Within PBEsol, orthorhombic CoPd (Pmmn) ((010) plane strained biaxially by -0.75%) is found to have an electronic DOS in a window of about ±0.2 eV centered on the Fermi energy of 1.102 states/eV per atom, a spin polarization around the Fermi energy of -75.20 %, a maximum local spin moment of 1.834 μ_B, a strain-induced change in total energy of 0.674 meV/atom and an average in-plane stress (tensile positive) of -1.084 GPa. When unstrained CoPd (phase not stated) is measured, the ordered moment is 2 μB (for Co, neutron diffraction).
Within PBE, BiSe3 (P4/mmm) (on the lattice of AuSe3) is found to have an electronic DOS in a window of about ±0.2 eV centered on the Fermi energy of 0.488 states/eV per atom.
Within GFN1-xTB (tight binding), tetragonal Si2CGe (P-4m2) (-3% [100] uniaxial strain) is found to have an electronic DOS in a window of about ±0.2 eV centered on the Fermi energy of 0.137 states/eV per atom, a strain-induced change in total energy of 8.027 meV/atom and a uniaxial stress (tension positive) of -5.188 GPa.
Within PBEsol, hexagonal CaCu5 (P6/mmm) ((0001) plane strained biaxially by +1.5%) is found to have an electronic DOS in a window of about ±0.2 eV centered on the Fermi energy of 0.422 states/eV per atom and an average in-plane stress (tensile positive) of 1.807 GPa.
Within LDA, FeRhNi2 (Fm-3m) (on the lattice of FeCoNi2) is found to have an electronic DOS in a window of about ±0.2 eV centered on the Fermi energy of 1.594 states/eV per atom, a ⟨v_F⟩ of 2.235 10⁵ m/s, a spin polarization around the Fermi energy of 9.93 % and a maximum local spin moment of 2.257 μ_B.
Within LDA, monoclinic ScTaPb2Ge2 (C2) ((100) plane strained biaxially by +4.5%) is found to have an electronic DOS in a window of about ±0.2 eV centered on the Fermi energy of 0.491 states/eV per atom.
monoclinic PdNi3SiGe3 (Pm) was studied in PW91, where its electronic DOS in a window of about ±0.2 eV centered on the Fermi energy equals 0.308 states/eV per atom.
hcp Hf (+1% [11-20] uniaxial strain) was studied in LDA, where its electronic DOS in a window of about ±0.2 eV centered on the Fermi energy equals 0.832 states/eV per atom and its ⟨v_F⟩ equals 3.821 10⁵ m/s.
orthorhombic NiSi (Pmmn) (+1.2% [010] uniaxial strain) was studied in PW91, where its electronic DOS in a window of about ±0.2 eV centered on the Fermi energy equals 0.288 states/eV per atom and its ⟨v_F⟩ equals 5.751 10⁵ m/s.
NiAs-type MoN (P6_3/mmc) was studied in r2SCAN, where its electronic DOS in a window of about ±0.2 eV centered on the Fermi energy equals 0.846 states/eV per atom.
Within PBEsol, rhombohedral PbGeCO (R3m) is found to have an electronic DOS in a window of about ±0.2 eV centered on the Fermi energy of 0.084 states/eV per atom.
monoclinic FeNiBP (Pm) (at 2 GPa) was studied in PBEsol, where its electronic DOS in a window of about ±0.2 eV centered on the Fermi energy equals 0.578 states/eV per atom.
Within LDA, hexagonal TaWSe4 (P-6m2) is found to have an electronic DOS in a window of about ±0.2 eV centered on the Fermi energy of 0.424 states/eV per atom.
hexagonal Ca2Sn (P6_3/mmc) (at the lattice parameters of Ca2Ge) was studied in r2SCAN, where its electronic DOS in a window of about ±0.2 eV centered on the Fermi energy equals 0.066 states/eV per atom.
tetragonal Sr2TiRuO6 (P4/mmm) (at the lattice parameters of Ba2TiRuO6) was studied in r2SCAN, where its electronic DOS in a window of about ±0.2 eV centered on the Fermi energy equals 0.136 states/eV per atom and its maximum local spin moment equals 1.156 μ_B.
monoclinic ordered NiGe0.5Si0.5 (P2_1/m) was studied in optB88-vdW, where its electronic DOS in a window of about ±0.2 eV centered on the Fermi energy equals 0.264 states/eV per atom.
trigonal HfTe2 (P-3m1) (at 6 GPa) was studied in LDA (VWN), where its electronic DOS in a window of about ±0.2 eV centered on the Fermi energy equals 0.340 states/eV per atom and its ⟨v_F⟩ equals 6.360 10⁵ m/s.
Within PBE, TiVSi4 (F222) is found to have an electronic DOS in a window of about ±0.2 eV centered on the Fermi energy of 0.338 states/eV per atom.
trigonal PbSiBi2 (P3m1) was studied in PBEsol (remark: doubtful), where its electronic DOS in a window of about ±0.2 eV centered on the Fermi energy equals 0.285 states/eV per atom.
Within optB86b-vdW, CeNi4Ge (Cmmm) (remark: doubtful) is found to have an electronic DOS in a window of about ±0.2 eV centered on the Fermi energy of 1.164 states/eV per atom.
Within PBEsol, rhombohedral AgAu2Sb (R-3m) (at 4.5 GPa) is found to have an electronic DOS in a window of about ±0.2 eV centered on the Fermi energy of 0.412 states/eV per atom.
LaCo2GeSi (I4mm) (-0.75% biaxial strain in the (110) plane) was studied in PBE, where its electronic DOS in a window of about ±0.2 eV centered on the Fermi energy equals 0.848 states/eV per atom, its strain-induced change in total energy equals 1.379 meV/atom and its average in-plane stress (tensile positive) equals -1.635 GPa.
tetragonal SrCaRu2O6 (I-42m) (-2% [100] uniaxial strain) was studied in r2SCAN, where its electronic DOS in a window of about ±0.2 eV centered on the Fermi energy equals 0.856 states/eV per atom, its strain-induced change in total energy equals 2.439 meV/atom and its uniaxial stress (tension positive) equals -2.879 GPa.
Within LDA, trigonal BaSiCO (P3m1) (at the lattice parameters of EuSiCO) is found to have an electronic DOS in a window of about ±0.2 eV centered on the Fermi energy of 0.915 states/eV per atom.
Within r2SCAN, YLuAsBi (R3m) is found to have an electronic DOS in a window of about ±0.2 eV centered on the Fermi energy of 0.139 states/eV per atom.
Within PBEsol, Ta2WCN2 (Pm) is found to have an electronic DOS in a window of about ±0.2 eV centered on the Fermi energy of 0.147 states/eV per atom.
Within r2SCAN, LaYV2O6 (P-3m1) (no spin) is found to have an electronic DOS in a window of about ±0.2 eV centered on the Fermi energy of 1.198 states/eV per atom.
Within PBEsol, tetragonal Co3Pt2Ni3 (P4mm) is found to have an electronic DOS in a window of about ±0.2 eV centered on the Fermi energy of 1.109 states/eV per atom, a spin polarization around the Fermi energy of -63.20 % and a maximum local spin moment of 1.865 μ_B.
Within SCAN, cubic GeSe (F-43m) is found to have an electronic DOS in a window of about ±0.2 eV centered on the Fermi energy of 0.144 states/eV per atom.
CsCl-type HfPd was studied in SCAN, where its electronic DOS in a window of about ±0.2 eV centered on the Fermi energy equals 0.787 states/eV per atom and its ⟨v_F⟩ equals 5.992 10⁵ m/s.
Within PBE, hexagonal AgLiO (P6_3/mmc) (at the lattice parameters of NaLiO) (remark: doubtful) is found to have an electronic DOS in a window of about ±0.2 eV centered on the Fermi energy of 0.125 states/eV per atom.
orthorhombic TiTaCu6 (Pmm2) (+3.6% shear, axes [100] and [001]) was studied in r2SCAN, where its electronic DOS in a window of about ±0.2 eV centered on the Fermi energy equals 0.454 states/eV per atom, its strain-induced change in total energy equals 2.351 meV/atom and its shear stress equals 1.572 GPa.